Calculated properties

According to PBEsol with the coupling to phonons, BaAuInSb (Cmcm) has an electronic heat capacity coefficient γel of 6.70 mJ/(mol K²).

At the r²SCAN, at 0 K, by one route level, GaO(OH) (gallium oxyhydroxide) (R3m) shows a spontaneous polarization of 42.7 μC cm⁻².

According to r2SCAN, Li2ZnAl2 (R-3m) has a ΔHf of -0.1 eV/atom.

According to r2SCAN, Li8ThO6 (R-3) has an electron effective mass of 0.71 m₀.

According to r2SCAN, NaSbO2 (sodium antimonite) (Cc) has a ΔHf of -1.6 eV/atom.

At the r²SCAN+rVV10 level, BaMgBiCl (P4/nmm) shows a theoretical band-gap energy of 1.4 eV.

At the r²SCAN+rVV10 level, Bi2O2ClF (P21/m) shows an atomic volume of 17 A^3/atom.

At the r²SCAN+rVV10 level, SrSbS2I (P212121) shows a ΔHf of -1.2 eV/atom.